Simulation summary

Formula, Space group, Method, Resistivity times mean free path along worst axis [×10⁻¹⁶ Ω m²]
Li₅URh₆, Cmmm, r2SCAN, 11.4